DFT results

r²SCAN predicts that a neutral In vacancy in InAlAsP in Pmm2 (32-atom cell, from the pure elements) (remark: doubtful: it includes the strain energy of another functional's geometry) has a formation energy of 4.20 eV. rVV10 predicts that a neutral Ge vacancy (site 2 of 4) in SnGe4STe4 in Cm (30-atom cell, from the pure elements) has a formation energy of 1.08 eV. PBEsol gives a neutral Sb vacancy in NiSb2 in Pnnm (24-atom cell, Ni-rich) a formation energy of 1.72 eV. LDA gives the neutral strontium self-interstitial in orthorhombic PdSr2O3 in Immm (pure-element reservoirs, 30-atom supercell) (remark: doubtful: it includes the strain energy of another functional's geometry) a formation energy of 0.64 eV. PBE predicts that a neutral strontium vacancy in trigonal CeSrO3 in P3m1 (pure-element reservoirs, 45-atom supercell) has a formation energy of 8.52 eV. PBE gives a neutral W vacancy in a sheet of TaWSe4 (36-atom cell, from the pure elements) a formation energy of 3.89 eV. revPBE predicts that a neutral nitrogen vacancy (site 5 of 8) in monoclinic V3Ga3N8 in Pm (pure-element reservoirs, 28-atom supercell) (remark: doubtful: it includes the strain energy of another functional's geometry) has a formation energy of 1.71 eV. PBE predicts that a neutral O vacancy (site 5 of 7) in Pb4Ti2Sb2O13 in Imm2 (42-atom cell, from the pure elements) has a formation energy of 2.84 eV. optB88-vdW gives a neutral Mg vacancy in MgAl2S4 in Pnma (28-atom cell, from the pure elements) (remark: doubtful: it includes the strain energy of another functional's geometry) a formation energy of 5.84 eV. PBE predicts that a neutral manganese vacancy in rhombohedral MnO in R-3m (28-atom host supercell, O-rich regime) has a formation energy of -2.54 eV. r²SCAN predicts that the neutral selenium self-interstitial in rocksalt YSe in Fm-3m (32-atom host supercell, Y-rich regime) (remark: doubtful) has a formation energy of 5.74 eV. r2SCAN+D3(BJ) gives a neutral Te vacancy (site 2 of 3) in Mo4S4SeTe3 in P3m1 (36-atom cell, from the pure elements) a formation energy of 1.73 eV.